Calculated properties

Calculations on the reaction O-H* + MoCl5 → O-MoCl4* + HCl at a full inhibitor layer of butanoic acid (bound by nPrCOOH + OH* → C4H7O2* + H2O; 3.4 per nm²) on a-SiO2 with a surface OH coverage of 4.1 per nm² (in-plane cell area 1.45 nm²) with optB88-vdW//r2SCAN+rVV10 (remark: not checked against measurements; an unconfirmed saddle; one patch of a glass that a learned potential made; the slab has a lower form) yield a transition-state energy (relative to the separated reactants) of 1.34 eV, an activation barrier (from the adsorbed state) of 2.77 eV and a shift of the transition-state energy by the inhibitor (inhibited less uninhibited surface, each at its best site) of 1.96 eV.

Calculations on the reaction N-H* + HfI4 → N-HfI3* + HI on β-Si3N4(0001) slab carrying 6.0 OH and 6.0 NH surface groups per nm² (in-plane cell area 1.50 nm²) with ωB97M-V//r2SCAN+rVV10 (remark: r2SCAN+rVV10 missed its lab check on barriers; other bonds change too; the saddle may be that of another motion; the slab has a lower form) yield a transition-state energy (relative to the separated reactants) of 0.76 eV.

With rev-vdW-DF2//r2SCAN+rVV10, we obtain for the reaction Hf(NMe2)4 → C8H23HfN4* + H* (by C-H scission; Hf(NMe2)4 = tetrakis(dimethylamido)hafnium) at a full inhibitor layer of methanesulfonic acid (bound by MeSO3H → CH3SO3* + ½ H2; 5.7 per nm²) on clean (0001) surface of ruthenium (in-plane cell area 1.57 nm²) (remark: not checked against measurements; an inhibitor lifts off the surface, over an unknown barrier; includes a rearrangement of the surface; the inhibitors move aside, over an unknown barrier) a transition-state energy (relative to the separated reactants) of 0.24 eV, an activation barrier (from the adsorbed state) of 0.82 eV and a shift of the transition-state energy by the inhibitor (inhibited less uninhibited surface, each at its best site) of 3.07 eV.

With rev-vdW-DF2//r2SCAN+rVV10, we obtain for the reaction [C2H3O2]* + AlMe2(OiPr) → Me* + [C2H3O2]AlMe(OiPr)* (AlMe2(OiPr) = isopropoxodimethylaluminium) at a full inhibitor layer of acetic acid (bound by AcOH + OH* → C2H3O2* + H2O; 5.4 per nm²), less one molecule per cell, on a-Al2O3 with a surface OH coverage of 7.2 per nm² (in-plane cell area 1.11 nm²) (remark: not checked against measurements; an unconfirmed saddle; one patch of a glass that a learned potential made; the reference layer relaxed to a lower form; the slab has a lower form) a transition-state energy (relative to the separated reactants) of 0.56 eV and an activation barrier (from the adsorbed state) of 1.95 eV.

With r2SCAN+rVV10, we obtain for the reaction [C4H7O]* + HfCp2Me2 → Me* + [C4H7O]Hf(C5H5)2Me* (HfCp2Me2 = bis(cyclopentadienyl)dimethylhafnium) at a full inhibitor layer of butanal (bound by butanal → C4H7O* + ½ H2; 4.0 per nm²), less one molecule per cell, on clean (110) surface of tungsten (in-plane cell area 1.48 nm²) (remark: not checked against measurements) a transition-state energy (relative to the separated reactants) of 0.23 eV, an activation barrier (from the adsorbed state) of 1.17 eV and a reaction energy (from the separated reactants to the adsorbed products) of -1.30 eV.